formula  symmetry  case  theory  surface formation energy [J/m2]
tetragonal AgPt2O6 (silver platinum oxide)  P42/mnm, #136  (101) surface plane  r²SCAN  1.33
(201) orthorhombic Ba4GeO surface  Cmcm, #63  -  r²SCAN  0.31